Simulation summary

| compound | system | method | remark | result |
|---|---|---|---|---|
| gaseous PMe2(NHtBu) | name: (tert-butylamino)dimethylphosphine | binary-encounter-Bethe (BEB) theory on G0W0 levels//ωB97X-D3(BJ) | not checked against measurements | total ionisation cross section σ_ion for 10 eV electrons 0.499 Å²; total ionisation cross section σ_ion for 12 eV electrons 1.32 Å²; total ionisation cross section σ_ion for 15 eV electrons 3.75 Å²; total ionisation cross section σ_ion for 20 eV electrons 9.47 Å²; total ionisation cross section σ_ion for 30 eV electrons 17.5 Å²; total ionisation cross section σ_ion for 50 eV electrons 23.8 Å² |
| a bilayer of α-In2Se3-type In2S3 (fourfold side up) on α-In2Se3-type In2S3 (fourfold side down) in AbBcA BaCcB stacking | under a vertical pressure of 8 GPa, sites lettered from the bottom, anions in capitals | r²SCAN+rVV10 | not checked against measurements; a layer's own planes slip at some shifts, so it may keep its form only by symmetry | highest valence-band energy minus the top-side vacuum energy, at 0.39 of the way from the Γ point to the K point -5.027 eV; proportion of the valence-band-edge state localised in layer 1 from the bottom 50 %; proportion of the valence-band-edge state localised in layer 2 from the bottom 50 %; EC(Γ) − E_vac,top -4.120 eV; CBM weight on layer 1 from the bottom 52 %; CBM weight on layer 2 from the bottom 48 % |